Simulation summary

formula & space group & case & method & mean density of states in a window of roughly ±0.2 eV centred on E_F [states/eV per atom] \\
\hline
GeZn₃ & No. 194 & at the lattice parameters of Cu₃Ge & MVS & 0.316 \\